Simulation summary

According to r²SCAN with hybrid band edges, the interface between Tb0.7Hf0.3ON0.43 and 4H-SiC (remark: a learned potential made the glass; 4f levels left out) has a hole barrier of 0.676 eV.

At the r²SCAN+rVV10 level, C2/m NbAs2(001) on Pnma SrHfO3(001) (remark: this method failed a lab check: work of separation) shows a work of separation of 1.96 J/m².

According to r²SCAN+rVV10 with HSE06 band edges, a film of AuSn(10-10) (P63/mmc) on Gd2Ti2O7(110) (Fd-3m) (remark: this method failed a lab check: a barrier's change between two metals on one substrate; 4f levels left out) has an electron barrier of 0.65 eV and a hole barrier of 3.84 eV.

According to r²SCAN+rVV10, Co2FeAl(110) (Fm-3m) on a PbZrO3(001) (Pbam) substrate (remark: this method failed a lab check: work of separation) has a work of separation of 1.37 J/m².

At the DFT-r2SCAN level, V2AlC on BeTe(001) shows an interface energy of 1.00 J/m².

At the r²SCAN+rVV10 level, HfRu(110) (Pm-3m) on an YScO3(100) (Pnma) substrate (remark: this method failed a lab check: work of separation) shows a work of separation of 2.29 J/m².

At the r²SCAN+rVV10 level, Ti2AlC(0001) (P63/mmc) on a RbN3(001) (I4/mcm) substrate shows a shortest distance across of 1.91 Å and an interface dipole of 1.15 eV.

According to r²SCAN with HSE06 band edges, a C49-TiSi2/CdZnTe2(110) stack (remark: this method failed a lab check: a barrier's change between two contacts on one III–V crystal; this method failed a lab check: a barrier's change between two nitrides or other such compounds on Si or Ge) has an electron barrier of 0.52 eV and a hole barrier of 0.96 eV.

At the DFT-r2SCAN level, Rh2Si on Si(001), with segregated Ir shows an interface energy of 0.20 J/m².

At the DFT-r2SCAN level, a Zr3Cu4Si2/diamond(001) stack shows an interface energy of 3.86 J/m².

According to r²SCAN+rVV10, HfO2(11-1) (P21/c) on a TiN(100) (Fm-3m) substrate (remark: this method missed its lab check) has an electronic permittivity of the film along the normal of 4.52.

According to r²SCAN+rVV10, the CuAu(101)–B-terminated ZrB2(0001) interface has a work of separation of 3.39 J/m², a work of adhesion (at most twice the metal's surface energy) of 2.81 J/m², a contact angle of 0 degrees and a spacing of 1.90 Å.